Calculated properties

r²SCAN+rVV10 predicts that one Ar atom in H-free a-SiO_xC_y with 9 at.% C (cell composition Si42C10O64) (at one cell's lowest site, centred 3.41 Å from the nearest atom of the undisturbed glass, closest contact Ar to O 3.42 Å, at rest) (remark: the glass is a bond-switching model) has a net Bader charge of the argon atom of 0.00 e, a max. atomic displ. (host atoms) of 0.02 angstrom and a deformation energy of the glass of 0.00 eV. r²SCAN+rVV10 gives one Ar atom in GeS2 in the amorphous state (at one cell's bottleneck, centred 2.34 Å from the nearest atom of the undisturbed glass, closest contact Ar to S 3.11 Å, at the transition state) (remark: a learned potential made the glass; what the saddle joins is unconfirmed; the barrier is only a lower bound for its path) a net Bader charge of the argon atom of -0.03 e, a max. atomic displ. (host atoms) of 0.80 angstrom and a deformation energy of the glass of 0.52 eV. r²SCAN+rVV10 gives one Ar atom in non-crystalline SiCN hydrogenated to 21 at.% H (cell formula Si46N32C26H28) (at one cell's lowest site, centred 2.08 Å from the nearest atom of the undisturbed glass, closest contact Ar to H 2.59 Å, at rest) (remark: the glass is a bond-switching model; bonds of the glass change) a net Bader charge of the argon atom of -0.02 e, a max. atomic displ. (host atoms) of 1.45 angstrom and a deformation energy of the glass of 0.04 eV. r²SCAN+rVV10 gives one Ar atom in amorphous SiBCN containing 8 atomic percent hydrogen (modeled as Si28B24N54C8H10) (at one cell's bottleneck, in a ring of 3 Si, 4 B, 1 C and 6 N atoms, centred 1.37 Å from the nearest atom of the undisturbed glass, closest contact Ar to H 2.17 Å, at the transition state) (remark: the glass is a bond-switching model) a net Bader charge of the argon atom of -0.03 e, a max. atomic displ. (host atoms) of 0.80 angstrom and a deformation energy of the glass of 0.88 eV. r²SCAN+rVV10 gives one Ar atom in hydrogenated amorphous silicon carbonitride (SiCN:H) with 39% H (modelled as Si36N22C28H54) (at one cell's bottleneck, centred 2.02 Å from the nearest atom of the undisturbed glass, closest contact Ar to H 2.22 Å, at the transition state) (remark: the glass is a bond-switching model) a net Bader charge of the argon atom of -0.02 e, a max. atomic displ. (host atoms) of 0.51 angstrom and a deformation energy of the glass of 0.25 eV. r²SCAN+rVV10 gives one Ar atom in HfO2 in the amorphous state (at one cell's bottleneck, in a ring of 4 Hf and 4 O atoms, centred 2.03 Å from the nearest atom of the undisturbed glass, closest contact Ar to O 2.41 Å, at the transition state) (remark: a learned potential made the glass; bonds of the glass change; a lower path may be missing) a net Bader charge of the argon atom of -0.02 e, a max. atomic displ. (host atoms) of 1.04 angstrom and a deformation energy of the glass of 1.23 eV. r²SCAN+rVV10 gives one Ar atom in amorphous SiO2 of ordinary density, built by bond switching (at one cell's lowest site, centred 3.12 Å from the nearest atom of the undisturbed glass, closest contact Ar to O 3.16 Å, at rest) (remark: the glass is a bond-switching model) a net Bader charge of the argon atom of 0.00 e, a max. atomic displ. (host atoms) of 0.05 angstrom and a deformation energy of the glass of 0.00 eV. r²SCAN+rVV10 gives one Ar atom in Nb2O5 in the amorphous state (at one cell's lowest site, centred 2.89 Å from the nearest atom of the undisturbed glass, closest contact Ar to O 2.95 Å, at rest) (remark: a learned potential made the glass) a net Bader charge of the argon atom of 0.00 e, a max. atomic displ. (host atoms) of 0.07 angstrom and a deformation energy of the glass of 0.02 eV.